HSE run on near-interfacial V_O defect with one N atom added, a-HfO2 on a-In3GaZn2O8, 0.5 Å deep in a-In3GaZn2O8, measured from interface 1 (remark: one site in one model; a lower structure may be missing; the passivant doesn't stay bonded at the defect; includes a wider rearrangement of the stack; not checked against measurements) finished: dissociation energy for release of a free N atom, EF = E_VBM of a-In3GaZn2O8 = 8.04 eV, dissociation energy for release of a free N atom, EF at midgap of a-In3GaZn2O8 = 4.64 eV
HISS run on an O vacancy with added N near the interface of SiO2 on Si(001) (model 3), 5.6 Å into the amorphous SiO2 from interface 1 (remark: one site in one model; not checked against measurements) finished: energy required to remove the N atom to a free neutral atom at fixed defect charge 0 = 5.78 eV, N detachment energy to a free atom (electron chemical potential at Si midgap, positive if bound) = 6.36 eV, E_bind (isolated N atom reference, EF = E_CBM(Si), > 0 if bound) = 7.07 eV
HSE run on an O vacancy with added N near the interface of amorphous Al2O3 on amorphous InGa3Zn2O8, 0.3 Å into the amorphous InGa3Zn2O8 from interface 1 (remark: one site in one model; includes a wider rearrangement of the stack; a lower structure may be missing; the passivant doesn't stay bonded at the defect; a nearby site is lower; a lower state of another sort isn't counted; an unsure charge correction; its depth differs with its charge; not checked against measurements) finished: dissociation energy for release of a free N atom, EF = E_VBM of a-InGa3Zn2O8 = 6.02 eV
HSE run on V_O–N complex near the a-Al2O3/bixbyite In2O3(001) interface, 4.7 Å deep in bixbyite-phase In2O3, relative to interface 1 (remark: one site in one model; the defect moves or rebonds away from this site; includes a wider rearrangement of the stack; not checked against measurements) finished: N binding energy (relative to the isolated atom, positive means bound) with the electron chemical potential at the VBM of In2O3 (bixbyite) = 4.74 eV, energy cost of removing the bound N as a free atom with EF at mid-gap of bixbyite-phase In2O3 = 2.14 eV